1. Au [Fm-3m], Na migration by the vacancy mechanism, on Au's site, paired with a vacancy of Au: optB86b-vdW on r²SCAN geometries (remark: not checked against measurements) migration barrier in all three dimensions 0.51 eV, highest saddle-point energy for solute jumps, relative to the most stable solute–vacancy pair 0.30 eV, Eb(solute–vacancy), with Eb > 0 for attraction 0.00 eV
2. diffusion of the pair of substitutional Sb and a vacancy on Si sites along the (114)[1-10] symmetric tilt grain boundary in C11b MoSi2: PBEsol (remark: not checked against measurements) ΔEm ([1-10]) 3.47 eV, ΔEm ([22-1]) 4.34 eV, lowest activation energy for migration along the boundary minus that in the bulk 2.49 eV, migration barrier in the easiest direction minus the bulk's, plus the segregation energy -0.85 eV
3. NbAl3 (niobium trialuminide) [I4/mmm, #139], Sc diffusion by exchange with a vacancy, on Al's site, paired with a vacancy of Al: optB86b-vdW on r²SCAN geometries (remark: not checked against measurements; activation energies built on it missed their lab check) migration barrier within the (001) plane 1.16 eV, upper bound on the migration barrier for three-dimensional diffusion 1.61 eV, highest saddle-point energy for solute jumps, relative to the most stable solute–vacancy pair 0.30 eV
4. diffusion of the interstitial Al in bulk WC-type TaN: r2SCAN (remark: not checked against measurements) diffusion barrier 2.73 eV
5. RhAl [Pm-3m], Mo migration by the vacancy mechanism, on Al's site, paired with a vacancy of Al: r2SCAN (remark: not checked against measurements; activation energies built on it missed their lab check) migration barrier in all three dimensions 3.12 eV, highest saddle-point energy for solute jumps, relative to the most stable solute–vacancy pair 3.12 eV
6. TiSi2 (titanium disilicide) [Cmcm, #63], Cr diffusion by exchange with a vacancy, on Ti's site, paired with a vacancy of Ti, axes a < c < b: PBEsol on r²SCAN geometries (remark: not checked against measurements; an upper bound; activation energies built on it missed their lab check) migration barrier Em (∥ [001]) 4.67 eV, in-plane (010) migration barrier, upper bound 5.41 eV, upper bound on the migration barrier for three-dimensional diffusion 6.59 eV, highest saddle-point energy for solute jumps, relative to the most stable solute–vacancy pair 3.48 eV
7. diffusion of the interstitial O along the coincidence interface of tetragonal MoSi2(110) with TiN(001), matched at 6:12 surface cells, rotated by 1.7°, TiN strained by 2.7% and -3.8%: PBEsol (remark: the same calculation in r2SCAN missed its lab check; an idealized interface) ΔEm ([-111]) 0.92 eV, Em (in-plane, ⊥ [-111]) 0.92 eV, lowest activation energy for migration along the boundary minus that in the bulk 0.05 eV, migration barrier in the easiest direction minus the bulk's, plus the segregation energy -3.11 eV
8. WN (tungsten mononitride) [Pm-3m, #221], Fe hopping between interstitial positions: PBEsol on r²SCAN geometries (remark: not checked against measurements; a lower path may be missing) migration barrier in all three dimensions 6.72 eV, formation energy of the highest transition state for Fe migration, referenced to bulk Fe 7.11 eV
9. WC (tungsten carbide) [P-6m2, #187], Sn diffusion by exchange with a vacancy, on C's site, paired with a vacancy of C: r2SCAN (remark: not checked against measurements; an upper bound; activation energies built on it missed their lab check) migration barrier within the (001) plane 4.06 eV, upper bound on the migration barrier for three-dimensional diffusion 5.58 eV, highest saddle-point energy for solute jumps, relative to the most stable solute–vacancy pair 3.31 eV
10. IrO2 (iridium dioxide) [P4_2/mnm, #136], Be diffusion by exchange with a vacancy, on Ir's site, paired with a vacancy of Ir: RPBE on r²SCAN geometries (remark: not checked against measurements; a structure wasn't relaxed in its final electronic state; a lower path may be missing; activation energies built on it missed their lab check) migration barrier Em (∥ [1-10]) 3.22 eV, upper bound on the migration barrier for three-dimensional diffusion 3.56 eV, highest saddle-point energy for solute jumps, relative to the most stable solute–vacancy pair 3.22 eV
11. HfB2 (hafnium diboride) [P6/mmm, #191], Pt diffusion by exchange with a vacancy, on Hf's site, paired with a vacancy of Hf: PBEsol on r²SCAN geometries (remark: not checked against measurements; an upper bound; activation energies built on it missed their lab check) migration barrier within the (001) plane 5.01 eV, upper bound on the migration barrier for three-dimensional diffusion 8.76 eV, highest saddle-point energy for solute jumps, relative to the most stable solute–vacancy pair 1.24 eV
12. W (tungsten) [Pm-3n, #223], Nb diffusion by exchange with a vacancy, on W's site, paired with a vacancy of W: r2SCAN (remark: not checked against measurements) migration barrier Em (∥ [100]) 3.29 eV, upper bound on the migration barrier for three-dimensional diffusion 3.49 eV, highest saddle-point energy for solute jumps, relative to the most stable solute–vacancy pair 0.97 eV, Eb(solute–vacancy), with Eb > 0 for attraction 0.17 eV